fcc-Rh(111) + 1 H adatom/cell, surface cell area 100 Å² by r2SCAN + Boltzmann transport (remark: this method missed its lab check) => 1 - p (0 for a specular surface) 0.654, (ρ_film − ρ0)·t/2 for a thick film with two identical surfaces 3.39 μΩ cm nm, diffuse scattering cross-section per defect, σ_diff 2.0 Å², increase in ρt over the clean surface, normalized to 1 defect per nm² 0.10 μΩ cm nm
H/Si(110) surface, H-covered everywhere but the reaction site, reaction Si3H8(g) → SiH(SiH3)2* + H* (dissociative adsorption) at two bonded surface atoms (bare Si and bare Si), surface cell area 1.25 nm² by r2SCAN+rVV10 => ΔZPE‡ (transition state minus adsorbed state) -0.02 eV, ZPE contribution to the saddle-point energy relative to the separated reactants 0.00 eV, zero-point correction to E_ads before reaction 0.03 eV, zero-point correction to ΔE_rxn, from the separated reactants to the product 0.07 eV
NbAs in I41md, freestanding 1.77-nm-thick (001)-oriented thin film, 12 atomic planes, different top and bottom terminations (top: Nb), ordered array of 8.3 N adatoms per nm² on the upper surface, at 300 K, current flow in the better-conducting in-plane ⟨100⟩ direction by r²SCAN (remark: not checked against measurements) => width-normalized ballistic conductance at ΔEF = -0.2 eV 9.04 G₀/nm, width-normalized ballistic conductance at ΔEF = -0.1 eV 8.69 G₀/nm, width-normalized ballistic conductance at ΔEF = +0.1 eV 5.39 G₀/nm, width-normalized ballistic conductance at ΔEF = +0.2 eV 4.83 G₀/nm
amorphous InGaZnO4 with 6.9 OH per nm², reaction O-H* + ZnEt2 → O-ZnEt* + C2H6 (first ligand exchange), 1.16 nm² cell by ωB97M-V//r2SCAN+rVV10 (remark: r2SCAN+rVV10 missed its lab check on barriers; one patch of a glass that a learned potential made) => activation barrier relative to the adsorbed state 0.71 eV, transition-state energy relative to the separated reactants -0.57 eV, reverse activation barrier measured from the adsorbed final state 1.25 eV, overall kinetic barrier for reaction and desorption (largest cumulative climb between any state and a later one) 0.71 eV